First-principles data

With B2GP-PLYP-D3(BJ)//ωB97X-D3(BJ), we obtain for the gas-phase dissociation GaCl(OiPr) → Ga(OiPr) + Cl (remark: not checked against measurements) a bond dissociation energy at 0 K of 2.13 eV.